Computed values

[r2SCAN] missing oxygen atom with 2 added hydrogen atoms near the interface of o-Hf0.5Zr0.5O2(100) on a-SiO2, 0.6 Å into the a-SiO2 from interface 1 (remark: one site in one model; not checked against measurements): binding energy (positive if bound) relative to 2 separate atoms of interstitial H 2.8 Å into the amorphous SiO2 (Fermi level at the CBM of orthorhombic Hf0.5Zr0.5O2) = -0.56 eV